At the AM05 level, LiAs3O8 [C2/m] (remark: doubtful: it includes the strain energy of another functional's geometry) shows a formation energy per atom of -1.14 eV atom⁻¹.